Simulation summary

crystal  case  theory  remark  thermochemical threshold energy at 0 K [eV]
gas-phase ion-pair formation e⁻ + Co(CO)(NO)(CNMe) → Co(NO)(CNMe)⁻ + CO⁺ + e⁻  CNMe: methyl isocyanide  CCSD(T)//ωB97X-D3(BJ)  not checked against measurements; some of this molecule's thresholds have a large triples correction  14.64
gas-phase dissociative ionization e⁻ + TaO(OH)(OtBu)2 → Ta(OH)(OtBu)2 + O⁺ + 2 e⁻  -  B2GP-PLYP-D3(BJ)//ωB97X-D3(BJ)  not checked against measurements  21.72